{"formula": "clean (0001) facet of Co", "case": "reaction Ta(NMe2)5 → Ta(NMe2)4* + NMe2* (Ta(NMe2)5 = pentakis(dimethylamido)tantalum), 0.84 nm² surface unit cell", "xc": "r²SCAN+rVV10", "remark": "crowded by its periodic images", "Ta–N separation at the saddle point for the bond that breaks [angstrom]": 2.61, "lower bound on the magnitude of the imaginary vibrational frequency at the transition state [1/cm]": 148}
{"formula": "methylated amorphous SiO2 (a model of SiOCH), with 2.8 Si-CH3 and 1.4 OH per nm²", "case": "reaction OH* + OctPO3H2 → C8H18O3P* + H2O (OctPO3H2 = octylphosphonic acid), 2.90 nm² cell, gas at 10 Pa", "xc": "transition-state theory on rev-vdW-DF2//r²SCAN+rVV10", "remark": "this method missed its lab check on sticking probabilities; one patch of a glass that a learned potential made; the slab may have a lower form", "activation energy for reaction out of the adsorbed state from the Arrhenius equation at 250 °C [eV]": 0.80, "log10 of the rate constant from the adsorbed state in s⁻¹ at 250 °C": 3.8, "log10(k_−1/s⁻¹) for the reverse step at 250 °C": 8.2, "log10 γ (γ = reaction probability per collision) at 250 °C": -4.6}
{"formula": "gas-phase release of a singly charged fluorine cation from WF₂⁺ to form WF", "xc": "ωB97M-V//ωB97X-D3(BJ)", "remark": "not checked against measurements", "D(0 K) [eV]": 15.28}
{"formula": "pre-reactive complex for gas-phase ligand exchange between AlCl₃ and Zn(C₂H₅)₂ to form Al(C₂H₅)Cl₂ and Zn(C₂H₅)Cl", "case": "in the singlet electronic state", "xc": "ωB97X-D3(BJ)", "interatomic distance R(Al-Cl) for the bond cleaved during the reaction [angstrom]": 2.11, "Mayer bond order (MBO) of the Al–Cl bond cleaved during the reaction": 1.12, "interatomic distance R(Zn-C) for the bond cleaved during the reaction [angstrom]": 1.99, "Mayer bond order (MBO) of the Zn–C bond cleaved during the reaction": 0.89, "d(Al–C) for the bond formed by the reaction [angstrom]": 3.04, "Al-C MBO (bond formed on reaction)": 0.04}
{"formula": "amorphous In-Ga oxide (In:Ga = 2:1)", "case": "O atom (bonded to 1 In and 2 Ga at 1.84 to 2.13 Å), defect-free, quenched sample 2", "xc": "HSE06 on r²SCAN geometries", "remark": "such values missed their lab check; a learned potential made the glass", "electric quadrupole coupling constant C_Q of the O-17 nucleus [MHz]": 5.74}
{"formula": "dissociation of adsorbed CH₃CH(CH₃)CHC(CH₃)CH₃ into adsorbed CH₃C(CH₃)CHC(CH₃)CH₃ and H on Ru(0001)", "xc": "harmonic transition-state theory on RPBE//rev-vdW-DF2", "remark": "the reactant is unbound in this method, so this means little", "decadic logarithm of the forward rate coefficient in s⁻¹ at 200 °C": 10.6, "decadic logarithm of the forward rate coefficient in s⁻¹ at 300 °C": 11.0, "decadic logarithm of the forward rate coefficient in s⁻¹ at 400 °C": 11.4}
{"formula": "HfO₂(1̄11) (monoclinic, clean surface)", "case": "C atom (bonded to 3 H and N; C-N 1.45 Å; one of 7 alike) of intact adsorbed Hf(NMe2)4, 0.76 nm⁻² coverage", "xc": "HSE06 ΔSCF on r²SCAN+rVV10 geometries", "remark": "its lab check passed, but had no case like this", "carbon 1s ionisation energy referred to the adsorbate-free surface's vacuum level after calibration against a single measured line [eV]": 290.46}
{"formula": "tetragonal P42/nmc ZrO₂ with Ge substituting 6.25% of the cations", "case": "film constrained in plane to the (111) net of the polar phase, biaxially strained by -3%, own lowest-energy orientation, alloy modeled by one Zr₃₀Ge₂O₆₄ SQS", "xc": "r²SCAN+rVV10", "remark": "this method missed its lab check; the tetragonal cell is distorted, and is tetragonal only on average", "ε_r^S (static, mean)": 28.7, "zero-frequency out-of-plane permittivity, strain-clamped, with the fourfold axis roughly 55° from the film normal": 30.5, "lowest eigenvalue of the clamped static dielectric tensor": 18.3, "median principal value of the static relative permittivity tensor, constant strain": 31.4, "highest principal static relative permittivity at constant strain": 36.3}
{"formula": "nickel monosilicide", "sg": "Pnma, orthorhombic", "case": "Y(Ni), chemical-potential range limited by precipitation of the pure elements or by vacancies forming spontaneously, without other compounds as competing phases", "xc": "optB86b-vdW on r²SCAN geometries", "remark": "not checked against measurements", "defect formation energy of dissolved Y, Ni-rich chemical potentials, bulk Y reference [eV]": 3.26, "defect formation energy of dissolved Y, Si-rich chemical potentials, bulk Y reference [eV]": 2.28}
{"formula": "surface reaction Rh(CH₂CHCH₂)₃(ads) + O(ads) → Rh(CH₂CHCH₂)₂(ads) + CH₂CH(CH₂)O(ads) on Rh(211)", "xc": "r²SCAN+rVV10//rev-vdW-DF2", "remark": "the same calculation in rev-vdW-DF2 missed its lab check; a much lower path may exist; only an estimate, as no saddle converged; the slab's lower magnetic state isn't used", "activation barrier with respect to the separately adsorbed reactants [eV]": 1.27}
{"formula": "Ba-substituted polar orthorhombic ZrO₂ with Ba on 3.12% of cation sites and 1.56% of the O sites vacant to compensate it", "case": "(001) epitaxial film, biaxial strain of +3%, alloy modelled by one Zr₃₁BaO₆₃ SQS, spatially uniform switching by oxygen transit through the metal planes, via Pbcm", "xc": "r²SCAN+rVV10", "remark": "not checked against measurements", "activation barrier for ferroelectric switching [meV per formula unit]": 142.7, "energy of the switched state relative to the initial state, with the dopant sites unchanged [meV per formula unit]": 0.0, "spontaneous polarisation along c, taken as half the switched charge [μC cm⁻²]": 70.9}
{"formula": "interstitial H in amorphous In-Ga-Zn oxide (In:Ga:Zn = 10:1:1)", "case": "177-atom sample no. 1, Fermi level at the conduction band minimum, against ½H2", "xc": "DD-PBE0", "remark": "a learned potential made the glass; not checked against measurements", "formation energy E^f[X^q] of the lowest-energy site, q = +1 [eV]": -1.58, "most-stable-site formation energy (charge -1, only hydridic H counted at -1) [eV]": 0.61}
{"formula": "the aqueous cleavage of the Si-N bond of Si(NHSiH3)2(NH2)-NH2 (a cluster model of silicon nitride) by H3PO4", "case": "3 further explicit waters, etchant at 1 mol/L, an alternative to the lowest path found, associative path", "xc": "ωB97M-V/C-PCM//B3LYP-D4", "remark": "this method missed its lab check; rough, as a constrained structure stands in for a saddle; ωB97M-V's Si-N barriers are far below those from measured etch rates", "ΔG‡ at 25 °C (maximum rise in G from the reactants or any prior minimum) [kJ/mol]": 36.9}
{"formula": "the reaction cyclo[C(O)CH2CH2CHCHCH2CH2CH]* + O* → cyclo[C(O)CH2CHCHCHCH2CH2CH]* + OH* on Cu(111)", "xc": "harmonic transition-state theory on RPBE//rev-vdW-DF2", "log10 of the forward rate constant in s⁻¹ at 200 °C, per site at unit coverages": 6.1, "log10 of the forward rate constant in s⁻¹ at 300 °C, per site at unit coverages": 7.2, "log10 of the forward rate constant in s⁻¹ at 400 °C, per site at unit coverages": 7.9, "log10(k_rev/s⁻¹) at 300 °C, per site at unit coverages": 9.1}
{"formula": "amorphous Si₃N₄ surface with 4.3 NH₂ nm⁻² and 4.3 NH nm⁻²", "case": "reaction N-H* + Mo(NtBu)2(NMe2)2 → N-Mo(NtBu)2(NMe2)* + HNMe2 (Mo(NtBu)2(NMe2)2 = bis(tert-butylimido)bis(dimethylamido)molybdenum) at a full inhibitor layer of acetylacetone (enol) (bound by Hacac + NH2* → C5H7O2* + NH3; 3.4 per nm²), less one molecule per cell,, 1.16 nm² surface unit cell", "xc": "optB88-vdW//r²SCAN+rVV10", "remark": "not checked against measurements; its edge-sharing tetrahedra may be unusually reactive; one patch of a glass that a learned potential made; the slab has a lower form", "adsorbed-product state energy with respect to the isolated reactants [eV]": 1.63, "E(separated products) − E(separated reactants) [eV]": 1.18}
{"formula": "amorphous In-Ga mixed oxide with a molar In-to-Ga ratio of 1:5", "case": "O atom (bonded to 2 In and 2 Ga at 1.88 to 2.40 Å), non-defective cell, melt-quench realization 2", "xc": "LAK on r²SCAN geometries", "remark": "such values missed their lab check; a learned potential made the glass", "electric quadrupole coupling constant C_Q of the O-17 nucleus [MHz]": -3.94}
{"formula": "otherwise clean Si₀.₅Ge₀.₅(001) 2×1 surface", "case": "reaction H* + H* → H2(g) (recombinative desorption) at the two atoms of one dimer (Si-H and Si-H), surface cell area 2.46 nm²", "xc": "rev-vdW-DF2//r²SCAN+rVV10", "remark": "not checked against measurements; one random arrangement of the alloy", "overall reaction energy, products separated [eV]": 1.71, "energy of reaction to the adsorbed products (desorption not included) [eV]": 1.65, "desorption energy of the volatile product [eV]": 0.06}
{"formula": "transition state for diffusion of N into the Al-terminated θ-CuAl2(001) surface", "case": "1.4 nitrogen atoms nm⁻², on the path linking the energetically preferred surface and subsurface (to 2.15 Å depth) positions", "xc": "rev-vdW-DF2", "frequency ν of the softer of the two N vibrations perpendicular to the diffusion path, host held fixed [1/cm]": 464, "larger of the two nitrogen normal-mode frequencies transverse to the reaction path with the host immobilized [1/cm]": 637}
{"formula": "peracetic acid (PAA) oxidation of the Si–Si bond of the Si model cluster SiH(SiH₃)(OH)–SiH₃ in aqueous solution", "case": "1 M etchant, +3 explicit H2O, multi-step oxidation", "xc": "LC-ωPBE-D3(BJ)/SMD//B3LYP-D4", "remark": "this method missed its lab check", "relative Gibbs energy of the pre-reactive complex (25 °C, separated reactants as zero) [kJ/mol]": 17.1, "ΔG(INT) vs. separated reactants (adduct, 25 °C) [kJ/mol]": 78.9, "Gibbs energy at 25 °C of the 2nd TS (forming bond Si–O, breaking bonds Si–Si and O–O) minus that of the separated reactants [kJ/mol]": 101.9, "Gibbs free energy change from the separated reactants to the product complex at 25 °C [kJ/mol]": -505.9}
{"formula": "bare amorphous InGaZnO4", "case": "N atom (in C6H18N3Ti; bonded to 2 C and Ti) of reacted Ti(NMe2)4 (split into C6H18N3Ti (on O and Zn) and C2H6N (on Ga)), coverage 0.86 per nm²", "xc": "HSE06 ΔSCF on r²SCAN+rVV10 geometries", "remark": "not checked against measurements; one small patch, and a learned potential made the glass; other products may be lower", "shift in nitrogen 1s binding energy from that of nitrogen bonded to 2 C and Ti in gaseous tetrakis(dimethylamino)titanium [eV]": 1.83}
{"formula": "gas-phase dissociation SiMe2F(NHSiMe3) → SiMe2(NHSiMe3) + F", "xc": "B2GP-PLYP-D3(BJ)//ωB97X-D3(BJ)", "remark": "not checked against measurements", "0 K bond dissociation energy [eV]": 6.88}
{"formula": "gas-phase dissociative electron attachment e⁻ + NiF(dmap) → NiF + dmap⁻", "case": "dmap: 1-dimethylamino-2-propoxo", "xc": "ωB97M-V//ωB97X-D3(BJ)", "remark": "not checked against measurements", "thermochemical reaction threshold ΔE(0 K) [eV]": 2.75}
{"formula": "the gas-phase dissociative electron attachment e⁻ + CF2I2 → CF2I + I⁻", "xc": "B2GP-PLYP-D3(BJ)//ωB97X-D3(BJ)", "remark": "not checked against measurements", "thermochemical reaction threshold ΔE(0 K) [eV]": -0.95}
{"formula": "gaseous RuCpEt", "case": "name: (cyclopentadienyl)(ethyl)ruthenium", "xc": "binary-encounter-Bethe (BEB) theory on Hartree-Fock orbitals with an ωB97M-V threshold", "remark": "not checked against measurements; Hartree-Fock's electronic state may differ from DFT's", "total ionization cross section at an incident electron energy of 50 eV [Å²]": 21.6, "total ionization cross section at an incident electron energy of 70 eV [Å²]": 22.7, "total ionization cross section at an incident electron energy of 100 eV [Å²]": 22.1, "total ionization cross section at an incident electron energy of 200 eV [Å²]": 17.6, "total ionization cross section at an incident electron energy of 500 eV [Å²]": 10.3, "total ionization cross section at an incident electron energy of 1000 eV [Å²]": 6.28}